scission of surface-bound RhCl(CO)2 into surface-bound RhCl(CO) and CO on Rh(100) was studied in harmonic transition-state theory on RPBE//rev-vdW-DF2 (remark: it probably has a faster way to split), where its log10 of the forward rate constant in s⁻¹ (200 °C) equals 12.4, its log10 of the forward rate constant in s⁻¹ (300 °C) equals 12.4, its log10 of the forward rate constant in s⁻¹ (400 °C) equals 12.5, its log10 of the backward rate constant in s⁻¹ (300 °C, per site at unit coverages) equals 8.8 and its log10 of the reaction probability per collision from the gas (300 °C) equals 0.0.
the reaction CH2CCHC* → CH2C* + CHC* on Ir(111) precovered with 3.9 C per nm² (1.03 nm² cell) was studied in harmonic transition-state theory on r2SCAN+rVV10//rev-vdW-DF2 (remark: the same calculation in rev-vdW-DF2 missed its lab check on clean surfaces' barriers; the layer rearranges into a higher form than its reference, and a lower one may exist; the search may have missed a lower arrangement of the layer), where its log10 of the forward rate constant in s⁻¹ (200 °C) equals -3.4, its log10 of the forward rate constant in s⁻¹ (300 °C) equals -0.3, its log10 of the forward rate constant in s⁻¹ (400 °C) equals 1.8 and its log10 of the backward rate constant in s⁻¹ (300 °C, per site at unit coverages) equals 3.1.
the reaction cyclo[C(CHC)CCCHCH]* → cyclo[CCCCHCH]* + CHC* on Ru(10-15) precovered with 8.9 O per nm² (periodic surface cell of 1.35 square nanometres) was studied in harmonic transition-state theory on rev-vdW-DF2 (remark: this method missed its lab check on clean surfaces' barriers; the layer rearranges into a higher form than its reference, and a lower one may exist; the search may have missed a lower arrangement of the layer), where its log10 of the forward rate constant in s⁻¹ (200 °C) equals -2.0, its log10 of the forward rate constant in s⁻¹ (300 °C) equals 0.7, its log10 of the forward rate constant in s⁻¹ (400 °C) equals 2.6 and its log10 of the backward rate constant in s⁻¹ (300 °C, per site at unit coverages) equals 6.5.
Within harmonic transition-state theory on r2SCAN+rVV10//rev-vdW-DF2, the reaction MoH2Cp2* → MoH2(cyclo[CCHCHCHCH])(Cp)* + H* on Mo(110) precovered with 4.6 H per nm² (periodic surface cell of 1.75 square nanometres) (remark: the same calculation in rev-vdW-DF2 missed its lab check on clean surfaces' barriers; an adsorbate's ring lies on the surface, and has nearly left its metal; may be too fast, as any rise to the separated fragments isn't counted) is found to have a log10 of the forward rate constant in s⁻¹ (200 °C) of 4.6, a log10 of the forward rate constant in s⁻¹ (300 °C) of 6.1 and a log10 of the forward rate constant in s⁻¹ (400 °C) of 7.2.